formula  symmetry  theory  result  experiment
CuNa2P  Cmcm  HSE06  calculated least direct gap 1.49 eV  -
Li2LuS4Sb  R-3m  HSE06  calculated least direct gap 1.89 eV; density 4.60 g/cm³  -
Mg5N3O3Ta  C2/m  HSE06  calculated least direct gap 3.41 eV; calculated band gap with spin-orbit coupling 2.76 eV  -
UO2Br2  I4/mmm  HSE06  calculated least direct gap 2.54 eV  -
beta-AgI3O8  -  HSE06  calculated least direct gap 3.69 eV  -
CuI-V  -  HSE06  calculated least direct gap 2.91 eV  CuI (sphalerite, F-43m): band gap = 3.06 eV (298 K)
F5K2Ni  P21/c  r²SCAN+U  calculated least direct gap 1.78 eV  -
Ag4BaTe3  P4/mmm  HSE06  calculated least direct gap 1.04 eV  -